- Ni2AlP in P21/c: DFT-r2SCAN unit cell dimension a 6.935 Å, lattice constant b 5.432 Å, c-axis lattice parameter 5.181 Å, density 5.968 g/cc, mean nearest-neighbour distance 2.259 Å, lattice parameter β (conventional cell) 90.89 °
- Ag4CoIr3Te8 in R-3m: DFT-PBEsol stiffness matrix element C44 5.42 GPa, maximum zone-centre phonon frequency ω_max of the modelled cell 254.4 1/cm, ν (Hill average) 0.391
- rhombohedral MgCo4Ga3 intermetallic in R-3m, (11-20) facet, 10.1 Å film: DFT-PBEsol mean nearest-neighbour distance 2.417 Å, vertical distance between the film's topmost and bottommost nuclei 8.917 Å, separation of the closest pair of atoms 2.365 Å
- tetragonal RuCoCu2 intermetallic in P4/mmm, (1 1 0) facet, 7.1 Å film: DFT-PBEsol vacuum work function 4.79 eV
- Sn5SiGe6 in P1, Pb substituting for Sn (next to 3 Ge and 1 Sn), 1 in 10: PET-MAD-S 1.6 (machine-learned potential) substitution energy E_sub 0.43 eV
- cubic Ti3Cu intermetallic in Pm-3n, neutral Ti_Cu, 32-atom cell: DFT-PBEsol density of states within about 0.4 eV of the Fermi energy 1.315 states/eV per atom
- cubic Ir3Rh intermetallic in Pm-3m, (1 1 1) facet, 13.2 Å film: PET-MAD-S 1.6 (machine-learned potential) surface energy 2.44 J m-2
- Cd3Zn4Se7 in R3, neutral O interstitial, 28-atom cell, from the pure elements: mBEEF (remark: doubtful: it includes the strain energy of another functional's geometry) ΔEf -0.20 eV
- monoclinic Na2In2GeSe6 in Cc, neutral V_Se (site 2 of 6), 44-atom cell, from the pure elements: DFT-PBEsol ΔEf 1.05 eV
- tetragonal lanthanum rhodium phosphide LaRh2P2 in P4/nmm: SCAN density of states within about 0.4 eV of the Fermi energy 0.498 states/eV per atom
- monoclinic palladium silver fluoride PdAgF4 in P21/c, (0 0 1) facet, 11.2 Å film: DFT-HSE06 calculated minimum direct band gap 0.748 eV
- rhombohedral ZnAlPS in R3m, (11-20) facet, 13.4 Å film: DFT-r2SCAN ionization potential (IP) 6.06 eV
- tetragonal RuCuAl4 intermetallic in P4/mmm, neutral V_Cu, 24-atom cell: DFT-r2SCAN density of states within about 0.4 eV of the Fermi energy 0.455 states/eV per atom
- monoclinic rhodium niobium oxide RhNbO4 in P2/c: DFT-HSE06 calculated band gap Eg 2.00 eV
- tetragonal MgTiPt6 intermetallic in P4/mmm, Nb_Ti, 1 in 4: DFT-PBEsol substitution energy E_sub 0.66 eV
- Ag3AuHg4S4 in P-1: DFT-PBEsol (remark: doubtful: it relaxed to a cell whose proportions differ from the given one's by over 8%) effective mass of electrons 0.23 m_e
- tetragonal nickel hafnium germanide Ni2HfGe2 in I4/mmm: SevenNet-0 (machine-learned potential) stiffness matrix element C44 31.20 GPa, ν (Hill average) 0.424, polycrystalline longitudinal sound velocity 4.436 km s⁻¹, vt (polycrystal) 1.611 km s⁻¹, Debye temperature ΘD from the average sound velocity 222.0 K
- rhombohedral InGa3AsSb3 in R3m, (11-20) facet, 4.3 Å film: DFT-r2SCAN surface energy 0.39 J m-2
- orthorhombic FePt3Ni4 intermetallic in Immm, (0 1 0) facet, 9.4 Å film: DFT-PBEsol vacuum work function 5.24 eV
- wolframite-type ScTaO4: DFT-PBEsol atomic volume 11.6 Å³ per atom
- CrSeI in P21/m: PBEsol+DMFT max. long-lived d moment (PM state) 3.293 μB, maximum short-time (τ = 0) d-shell moment 3.493 μB
- monoclinic Hf2Zr2S7Se in Cm, isolated sheet, 2 layers: rev-vdW-DF2 CBM depth below vacuum 5.44 eV
- tetragonal Hf2NbGa intermetallic in P4/mmm, (1 1 0) facet, 12.1 Å film: BEEF-vdW (remark: doubtful: it includes the strain energy of another functional's geometry) surface energy 1.89 J m-2
- tetragonal gadolinium manganese silicide GdMn2Si2 in I4/mmm, (1 0 0) facet, 3.9 Å film: PBEsol+SOC density of states within about 0.2 eV of the Fermi energy 0.909 states/eV per atom, largest local magnetic moment (spin contribution) 6.687 μB, largest magnitude of the atomic orbital moment μL 0.092 μB
- orthorhombic scandium nickel germanide ScNiGe in Pnma, (0 1 0) facet, 6.1 Å film: SCAN+rVV10 density of states within about 0.2 eV of the Fermi energy 0.571 states/eV per atom
- triclinic Ir4Rh6NiPt3 intermetallic in P1: DFT-HSE06 ΔEf 0.02 eV per atom
- trigonal WCo4Al intermetallic in P-3m1, Mn_Co (site 2 of 3), 1 in 24: DFT-r2SCAN density of states within about 0.4 eV of the Fermi energy 0.905 states/eV per atom, electron spin polarization in an energy window around EF -38.63 %, net spin magnetization integrated over the cell 41.36 μB, largest local magnetic moment (spin contribution) 2.699 μB
- monoclinic hafnium zirconium chromium nitride HfZr2Cr2N5 in C2/m, (0 1 0) facet, 8.9 Å film: DFT-r2SCAN density of states within about 0.2 eV of the Fermi energy 0.249 states/eV per atom, electron spin polarization in an energy window around EF 14.54 %, largest local magnetic moment (spin contribution) 3.156 μB
- rhombohedral barium gold nitride Ba2AuN in R3m: DFT-r2SCAN atomic volume 28.1 Å³ per atom
- MgCdZnS3 in P63mc: PET-OMAD-S (machine-learned potential) (remark: without LO-TO splitting) top zone-centre optical mode 393 1/cm
- L12 Ni3Ge, Zn_Ge, 1 in 8: DFT-HSE06 density of states within about 0.4 eV of the Fermi energy 0.551 states/eV per atom
- monoclinic Sr6GeN2 in C2/m, (1 1 0) facet, 9.5 Å film: r²SCAN+SOC calculated band gap Eg 0.00 eV